Calculated properties

DFT-PBEsol gives chromium substituting for platinum (Cr$_{\mathrm{Pt}}$) in fluorite-type In$_{2}$Pt (sublattice concentration 1/8) a density of states within about 0.4 eV of the Fermi level of 0.431 states/eV per atom, a spin polarisation near the Fermi level of -1.70 %, a net spin moment of the cell of 3.338 μB and a largest spin moment on one atom of 3.243 μB.

r2SCAN+D3(BJ)+SOC predicts that Ti substituting for Zr (next to 5 Rh and 3 Ru) in Zr3RuRh2 (space group P-3m1) (1 in 18) has a density of states within about 0.4 eV of the Fermi level of 0.856 states/eV per atom.